Simulation summary

| formula | symmetry | case | theory | density of electronic states g(E) within roughly 0.4 eV on either side of the Fermi level [states/eV per atom] |
|---|---|---|---|---|
| Zr3NiO | Cmcm | silicon on the nickel site, substitution level 1/6 | LDA | 0.736 |